formula & symmetry & system & theory & surface formation energy [J/m²] \\
\hline
ZrZn$_{16}$Ge$_{15}$As$_{8}$P$_{24}$ & P1 & (1$\bar{1}$1) surface plane & DFT-r2SCAN & 0.92 \\